At the r²SCAN level, Mg2RhB6 (Pbam, no. 55) shows a colour CIELAB (L*) of 72, a colour CIELAB (a*) of 1, a colour CIELAB (b*) of 2 and a colour CIELAB (C*) of 2.

According to r²SCAN, YPd6Au5 (Cmmm, no. 65) has a colour CIELAB (L*) of 78, a colour CIELAB (a*) of 2, a colour CIELAB (b*) of 1 and a colour CIELAB (C*) of 2.

At the r²SCAN level, Nb14PdPt (Cmmm, no. 65) shows a colour CIELAB (L*) of 84, a colour CIELAB (a*) of -1, a colour CIELAB (b*) of 8 and a colour CIELAB (C*) of 8.

According to r²SCAN, SmRu3B2 (P6/mmm, no. 191) has a colour CIELAB (L*) of 73, a colour CIELAB (a*) of 9, a colour CIELAB (b*) of 2 and a colour CIELAB (C*) of 9.